Simulation summary

When 1T-hafnium diselenide [P$\bar{3}$m1, No. 164] is calculated with r2SCAN+D3(BJ) (remark: doubtful), the c-axis κ$_{lat}$ at 300 K is 1.919 W m-1 K-1.

We ran HSE06 on Hf1 Pd3 Zn2 [P4/mmm, No. 123] (lattice parameters set to NbPd$_{3}$Zn$_{2}$ values) and found that its theoretical band gap is 0.0 eV.

We ran r2SCAN on chalcopyrite MgSiP2 [I-42d] and found that its bulk modulus K is 80 GPa.

When Au4 Br3 Cl1 Se4 [P1, No. 1] is calculated with PET-OMAD-S+D3(BJ) (machine-learned potential), the bulk modulus K is 29 GPa.

When anti-Ruddlesden–Popper Ca$_{4}$As$_{2}$O (lattice parameters set to Ca$_{4}$P$_{2}$O values) is calculated with HSE06, the theoretical band gap is 1.8 eV.

We ran PBEsol on Ni2 Ru1 Si3 [P4/mmm, No. 123] and found that its formation enthalpy is -0.5 eV per atom.

When Au3Ag2 [C2/m] (+2.4% biaxial strain in the (001) plane) is calculated with r2SCAN, the lattice parameter a is 9.860 angstrom, the lattice parameter b is 2.981 angstrom, the cell parameter along the c axis is 7.093 angstrom, the theoretical density is 15.18 g/cm^3, the average nearest-neighbour interatomic distance is 2.867 angstrom and the shortest Ag nearest-neighbour distance is 2.882 angstrom.

We ran PBEsol on Ga3 Ir3 Li2 Mg1 Ni3 [Imm2, No. 44] and found that its longitudinal sound speed in the polycrystalline material is 4.958 km s⁻¹, its shear sound speed (polycrystalline) is 2.630 km s⁻¹ and its Debye temperature Θ$_{D}$ from the average sound velocity is 377.9 K.

We ran r2SCAN on Ba1 Cd2 Cs2 Se4 [C2/m, No. 12] (uniaxial ε_[100] = +3.6%, ε$_{⊥}$ = 0) (remark: without LO-TO splitting) and found that its maximum zone-center phonon frequency (no LO-TO splitting) is 189 cm⁻¹.

We ran r2SCAN on Cd1 In1 Ir1 Rh1 [F$\bar{4}$3m, No. 216] and found that its formation enthalpy is -0.2 eV per atom.

We ran r2SCAN on Be1 Br3 Cs1 [Cmc2$_{1}$, No. 36] and found that its theoretical band gap is 5.3 eV.

We ran r2SCAN on As1 Cu1 Si1 Te1 [R3m, No. 160] (remark: without LO-TO splitting) and found that its maximum zone-center phonon frequency (no LO-TO splitting) is 366 cm⁻¹.

When K1 Mg4 Sb3 [P4/mmm, No. 123] is calculated with PBEsol, the bulk modulus K is 23 GPa.

When corundum-type gallium(III) oxide is calculated with HISS, the theoretical smallest direct gap is 6.056 eV. In experiments on it, the smallest direct gap is 5.3 eV (α (corundum)).

We ran MACE-MPA-0 (machine-learned potential) on As3 Sn1 [Pmm2, No. 25] (remark: doubtful: it relaxed to a cell whose proportions differ from the given one's by over 8%; without LO-TO splitting) and found that its maximum zone-center phonon frequency (no LO-TO splitting) is 207 cm⁻¹.

We ran r2SCAN on In1 Rh1 Te2 [R$\bar{3}$m, No. 166] (remark: without LO-TO splitting) and found that its maximum zone-center phonon frequency (no LO-TO splitting) is 183 cm⁻¹.

We ran r2SCAN on Ba2 O5 Si1 Sr1 [I4/mcm, No. 140] (remark: doubtful: the cell and its end members may not have kept one structure) and found that its enthalpy of mixing ΔH$_{mix}$ from the I4/mcm end members Ba$_{3}$SiO$_{5}$ and Sr$_{3}$SiO$_{5}$ is 60.96 meV per atom.

When RbLiMgSe2 [I-4m2] is calculated with MACE-MPA-0+D3(BJ) (machine-learned potential) (remark: without LO-TO splitting), the maximum zone-center phonon frequency (no LO-TO splitting) is 362 cm⁻¹.

When SrPb5Te6 [C2/m] (at 3 GPa) is calculated with r2SCAN, the lattice parameter a is 7.880 angstrom, the lattice parameter b is 13.64 angstrom, the cell parameter along the c axis is 7.879 angstrom, the theoretical density is 7.855 g/cm^3, the average nearest-neighbour interatomic distance is 3.201 angstrom and the shortest Te nearest-neighbour distance is 3.192 angstrom.

When ordered Sn$_{0.5}$Ge$_{0.25}$Si$_{0.25}$ [P$\bar{4}$m2, No. 115] (ε$_{biax}$ = -0.5% in the (001) plane) is calculated with revTPSS, the mean atomic volume is 28 A^3/atom.

We ran r2SCAN+SOC on Ti4TaV3Mn2 [Amm2] (+1% uniaxial strain along [100]) and found that its near-Fermi-level density of states (DOS, window half-width ≈ 0.2 eV) is 1.255 states/eV per atom, its strain energy is 0.731 meV per atom and its uniaxial tensile stress (negative in compression) is 1.595 GPa.

When PbMnF6 [R-3] (on the lattice of PbReF6) is calculated with PBEsol, the average nearest-neighbour interatomic distance is 1.894 angstrom and the ⟨d$_{NN}$⟩ (Mn site, 6-fold coordination) is 1.816 angstrom.

We ran r2SCAN+rVV10 on Mo2SnS6 [P-3m1] (on the lattice of Hf2SnS6) and found that its average nearest-neighbour interatomic distance is 2.510 angstrom and its ⟨d$_{NN}$⟩ (Mo site, 6-fold coordination) is 2.482 angstrom.

We ran PBE0 on Al1 Au1 Zr1 [F$\bar{4}$3m, No. 216] and found that its theoretical band gap is 1.8 eV.

We ran HSE06 on Mo3 Ru4 V1 [P$\bar{6}$m2, No. 187] (remark: doubtful) and found that its bulk modulus K is 297 GPa.

When Ba2 Sb1 [Fm$\bar{3}$m, No. 225] (lattice parameters set to Ba$_{2}$As values) is calculated with HSE06, the near-Fermi-level density of states (DOS, window half-width ≈ 0.2 eV) is 0.462 states/eV per atom and the Fermi-surface average of v$_{F}$ is 4.905 10⁵ m/s.

We ran HSEsol on Al3 Ga2 In1 Sb6 [P3m1, No. 156] (external pressure of 3 GPa) and found that its theoretical band gap is 1.0 eV.

When Mo1 Nb1 S1 Se3 [P3m1, No. 156] is calculated with HSE06+D3(BJ), the theoretical band gap is 0.0 eV.

We ran LDA on Co1 Ni2 Pt1 Ti2 Zn2 [C222, No. 21] and found that its mean atomic volume is 12 A^3/atom.

When sodium dihydrogen phosphide [Imm2, No. 44] is calculated with PBEsol, the lowest zone-centre optic mode frequency (negative when imaginary) is 95.08 cm⁻¹.

We ran TM on ordered Al$_{0.5}$In$_{0.5}$S [R$\bar{3}$m, No. 166] and found that its mean atomic volume is 20 A^3/atom.

When nickel diantimonide [Fm$\bar{3}$m, No. 225] is calculated with r2SCAN (remark: without LO-TO splitting), the maximum zone-center phonon frequency (no LO-TO splitting) is 125 cm⁻¹.